DFT results

Crystal  Space group  System  Functional  Result
cubic Sc$_{4}$Co$_{7}$Sb$_{4}$  P-43m, No. 215  -  DFT-r2SCAN  calculated VBM–CBM gap 0.0 eV
LiCa7La16Sn8O48  P-1  -  DFT-HSE06  cell volume per atom 14 Å³/atom
rhombohedral InNbO$_{3}$  R3m, No. 160  (10-10) facet  r²SCAN+rVV10  surface energy γ 0.6 J/m²
6H-SrMnO$_{3}$  P6$_{3}$/mmc, No. 194  -  DFT-HSE06  formation energy from the elements -2.3 eV atom⁻¹
monoclinic Co$_{5}$MnAu$_{6}$O$_{12}$  C2/m, No. 12  -  r²SCAN+U  bulk modulus B$_{0}$ 193 GPa
hexagonal HgCd$_{2}$F$_{6}$  P-6, No. 174  -  DFT-r2SCAN  electronic dielectric permittivity ε$_{el}$ (r2SCAN meta-GGA) 3.20
4H-SnS$_{2}$  -  -  r²SCAN+rVV10  magnetic moment 0.0 Bohr magnetons per atom
monoclinic Zr$_{3}$O$_{3}$N$_{2}$  Cm, No. 8  interstitial He (He$_{i}$)  DFT-r2SCAN  binding energy for single-He insertion -0.28 eV; volume change on inserting one He atom 0.9 Å^3; ΔM$_{tot}$ of the cell on adding one He atom 0.00 Bohr magnetons
trigonal Hf$_{2}$Ru$_{5}$Ga$_{2}$  P-3m1, No. 164  -  DFT-r2SCAN  calculated density 12.27 g/cm^3; E$_{compound}$ − E$_{competing}$ phases 76 meV atom⁻¹; E$_{coh}$ 6.05 eV atom⁻¹; density of states at the Fermi level 0.45 per eV per atom
triclinic HgC$_{12}$F$_{23}$  P-1, No. 2  -  rev-vdW-DF2  magnetic moment 0.0 Bohr magnetons per atom
orthorhombic Hf$_{2}$ReN$_{5}$  Pnnm, No. 58  -  DFT-HSE06  calculated VBM–CBM gap 2.8 eV
zinc-blende InN  -  -  DFT-HSE06  magnetic moment 0.0 Bohr magnetons per atom